Computed values

| Formula | System | Functional | Remark | Result |
|---|---|---|---|---|
| the reaction HCOOH* → CHOH* + O* on Mo(110) precovered with 2.3 (Cp) per nm² | 1.75 nm² cell | harmonic transition-state theory on r²SCAN+rVV10//rev-vdW-DF2 | the same calculation in rev-vdW-DF2 missed its lab check on clean surfaces' barriers; the barrier may be too high, as the path starts above the reactants' lowest state | 200 °C forward rate constant, log10(k/s⁻¹) 7.6; 300 °C forward rate constant, log10(k/s⁻¹) 8.6; 400 °C forward rate constant, log10(k/s⁻¹) 9.2; log10 k<sub>b</sub> (s⁻¹ per site, unit coverages) at 300 °C -3.9 |
| elementary step CH<sub>3</sub>CCH* → CH<sub>3</sub>CC* + H* on the Si-terminated (011) surface of IrSi (axes b < a < c) | - | harmonic transition-state theory on optB88-vdW//rev-vdW-DF2 | the same calculation in rev-vdW-DF2 missed its lab check on barriers | 200 °C forward rate constant, log10(k/s⁻¹) 0.4; 300 °C forward rate constant, log10(k/s⁻¹) 2.7; 400 °C forward rate constant, log10(k/s⁻¹) 4.2; log10 k<sub>b</sub> (s⁻¹ per site, unit coverages) at 300 °C 6.3; log₁₀ of the surface reaction probability per collision from the gas phase at 300 °C 0.0 |
| CO<sub>2</sub>* dissociation to CO* + O* over O-precovered (12.1 nm⁻²), Si-terminated tetragonal MoSi<sub>2</sub>(112) | periodic surface cell of 1.24 square nanometres | harmonic transition-state theory on r²SCAN+rVV10//rev-vdW-DF2 | the same calculation in rev-vdW-DF2 missed its lab check on clean surfaces' barriers; the surface itself rearranges; the layer has a lower arrangement that the search missed; the barrier may be too high, as the path starts above the reactants' lowest state; the layer rearranges into a higher form than its reference, and a lower one may exist; may include a further rebuilding of the surface | 200 °C forward rate constant, log10(k/s⁻¹) 3.1; 300 °C forward rate constant, log10(k/s⁻¹) 4.8; 400 °C forward rate constant, log10(k/s⁻¹) 6.0 |
| the reaction (Cp)* → CHCHCHCHCH* on N/Ti-terminated TiN(100) | - | harmonic transition-state theory on rev-vdW-DF2 | this method missed its lab check on barriers | 200 °C forward rate constant, log10(k/s⁻¹) -12.8; 300 °C forward rate constant, log10(k/s⁻¹) -8.4; 400 °C forward rate constant, log10(k/s⁻¹) -5.3; base-10 logarithm of the reverse reaction rate constant in s⁻¹ at 300 °C 11.0 |
| the reaction CFO* → CF* + O* on Ru(0001) | - | harmonic transition-state theory on optB88-vdW//rev-vdW-DF2 | the same calculation in rev-vdW-DF2 missed its lab check on barriers | 200 °C forward rate constant, log10(k/s⁻¹) 0.5; 300 °C forward rate constant, log10(k/s⁻¹) 2.6; 400 °C forward rate constant, log10(k/s⁻¹) 4.1; log10 k<sub>b</sub> (s⁻¹ per site, unit coverages) at 300 °C -5.1 |
| elementary step *AlH<sub>2</sub>(N(CH<sub>3</sub>)<sub>3</sub>) → *AlH<sub>2</sub> + *N(CH<sub>3</sub>)<sub>3</sub> on the Al termination of Al<sub>3</sub>Ta(110) | - | harmonic transition-state theory on optB88-vdW//rev-vdW-DF2 | the same calculation in rev-vdW-DF2 missed its lab check on barriers | 200 °C forward rate constant, log10(k/s⁻¹) 6.9; 300 °C forward rate constant, log10(k/s⁻¹) 8.1; 400 °C forward rate constant, log10(k/s⁻¹) 8.9; log10 k<sub>b</sub> (s⁻¹ per site, unit coverages) at 300 °C 8.3 |
| the reaction CH2CHCHCH2O* + O* → CH2CHCHCHO* + OH* on Rh(111) | - | harmonic transition-state theory on optB88-vdW//rev-vdW-DF2 | the same calculation in rev-vdW-DF2 missed its lab check on barriers; a lower path, on which other bonds change too, may exist; only an estimate, as no saddle converged | base-10 logarithm of the per-site forward rate constant in s⁻¹ at 200 °C and unit coverages 1.2; base-10 logarithm of the per-site forward rate constant in s⁻¹ at 300 °C and unit coverages 3.3; base-10 logarithm of the per-site forward rate constant in s⁻¹ at 400 °C and unit coverages 4.9; log10 k<sub>b</sub> (s⁻¹ per site, unit coverages) at 300 °C 0.3 |
| H transfer to the surface, BHOC(CH<sub>3</sub>)(CHC(CH<sub>3</sub>)(O))* → BOC(CH<sub>3</sub>)(CHC(CH<sub>3</sub>)(O))* + H*, on Ir(111) | - | harmonic transition-state theory on rev-vdW-DF2 | this method missed its lab check on barriers; no saddle, as the path falls straight to the products | 200 °C forward rate constant, log10(k/s⁻¹) 11.9; 300 °C forward rate constant, log10(k/s⁻¹) 12.0; 400 °C forward rate constant, log10(k/s⁻¹) 12.0; log10 k<sub>b</sub> (s⁻¹ per site, unit coverages) at 300 °C 5.5 |
| reaction Al(N(CH3)2)(EtCp)* → Al(EtCp)* + N(CH3)2* on Al/Ir-terminated IrAl(110) | - | harmonic transition-state theory on RPBE//rev-vdW-DF2 | the barrier may be far too high, as the path may not begin at the reactant's lowest pose | 200 °C forward rate constant, log10(k/s⁻¹) 3.6; 300 °C forward rate constant, log10(k/s⁻¹) 5.3; 400 °C forward rate constant, log10(k/s⁻¹) 6.5; log10 k<sub>b</sub> (s⁻¹ per site, unit coverages) at 300 °C 5.5 |
| Al(CH<sub>3</sub>CH(CH<sub>2</sub>)CH<sub>3</sub>)2(Cp)* → Al(CH<sub>3</sub>CH(CH<sub>2</sub>)CH<sub>3</sub>)2* + (Cp)* on the Al/Rh-terminated RhAl(110) surface | - | harmonic transition-state theory on RPBE//rev-vdW-DF2 | no saddle was found on the path | 200 °C forward rate constant, log10(k/s⁻¹) 12.9; 300 °C forward rate constant, log10(k/s⁻¹) 13.0; 400 °C forward rate constant, log10(k/s⁻¹) 13.0; log10 k<sub>b</sub> (s⁻¹ per site, unit coverages) at 300 °C 8.1; log₁₀ of the surface reaction probability per collision from the gas phase at 300 °C -6.3 |
| *CH<sub>2</sub>OH → *CHOH + *H on C54-TiSi<sub>2</sub>(111) (Si-terminated) | - | harmonic transition-state theory on RPBE//rev-vdW-DF2 | - | 200 °C forward rate constant, log10(k/s⁻¹) 5.2; 300 °C forward rate constant, log10(k/s⁻¹) 6.5; 400 °C forward rate constant, log10(k/s⁻¹) 7.5; log10 k<sub>b</sub> (s⁻¹ per site, unit coverages) at 300 °C 11.5 |
| cleavage of hydrogen from surface-bound SiHF<sub>3</sub>, with SiF<sub>3</sub> and H both staying adsorbed, on TaSi<sub>2</sub>(10-12) terminated by silicon | - | harmonic transition-state theory on r²SCAN+rVV10//rev-vdW-DF2 | the same calculation in rev-vdW-DF2 missed its lab check on barriers; no saddle, as the path falls straight to the products | 200 °C forward rate constant, log10(k/s⁻¹) 13.0; 300 °C forward rate constant, log10(k/s⁻¹) 13.1; 400 °C forward rate constant, log10(k/s⁻¹) 13.0; log10 k<sub>b</sub> (s⁻¹ per site, unit coverages) at 300 °C 7.1; log₁₀ of the surface reaction probability per collision from the gas phase at 300 °C -0.3 |
| cleavage of bromine from surface-bound Al(C<sub>2</sub>H<sub>5</sub>)Br<sub>2</sub>, with Al(C<sub>2</sub>H<sub>5</sub>)Br and Br both staying adsorbed, on Al<sub>3</sub>Ti(110) terminated by aluminum | - | harmonic transition-state theory on optB88-vdW//rev-vdW-DF2 | the same calculation in rev-vdW-DF2 missed its lab check on barriers | 200 °C forward rate constant, log10(k/s⁻¹) 11.4; 300 °C forward rate constant, log10(k/s⁻¹) 11.6; 400 °C forward rate constant, log10(k/s⁻¹) 11.7; log10 k<sub>b</sub> (s⁻¹ per site, unit coverages) at 300 °C 12.3; log₁₀ of the surface reaction probability per collision from the gas phase at 300 °C 0.0 |
| the reaction cyclo[CH(SiCl3)CHCHCHCH]* → cyclo[CH(SiCl2)CHCHCHCH]* + Cl* on Si-terminated TiSi(210) (axes b < c < a) | - | harmonic transition-state theory on optB88-vdW//rev-vdW-DF2 | the same calculation in rev-vdW-DF2 missed its lab check on barriers | 200 °C forward rate constant, log10(k/s⁻¹) 4.2; 300 °C forward rate constant, log10(k/s⁻¹) 5.4; 400 °C forward rate constant, log10(k/s⁻¹) 6.3; log10 k<sub>b</sub> (s⁻¹ per site, unit coverages) at 300 °C -8.8; log₁₀ of the surface reaction probability per collision from the gas phase at 300 °C -2.6 |
| SiClF* → SiCl* + F* on Co/Si-terminated CoSi(100) | - | harmonic transition-state theory on r²SCAN+rVV10//rev-vdW-DF2 | the same calculation in rev-vdW-DF2 missed its lab check on barriers; the slab's lower magnetic state isn't used | 200 °C forward rate constant, log10(k/s⁻¹) 5.4; 300 °C forward rate constant, log10(k/s⁻¹) 6.7; 400 °C forward rate constant, log10(k/s⁻¹) 7.6; log10 k<sub>b</sub> (s⁻¹ per site, unit coverages) at 300 °C 9.2 |
| formation of Mo(OH)Cl<sub>2</sub>* and NH* from Mo(NH)(OH)Cl<sub>2</sub>* on the Mo/N-terminated (001) facet of β-phase Mo<sub>2</sub>N | - | harmonic transition-state theory on r²SCAN+rVV10//rev-vdW-DF2 | the same calculation in rev-vdW-DF2 missed its lab check on barriers; the program warned about an electronic state | 200 °C forward rate constant, log10(k/s⁻¹) -2.4; 300 °C forward rate constant, log10(k/s⁻¹) 0.3; 400 °C forward rate constant, log10(k/s⁻¹) 2.1 |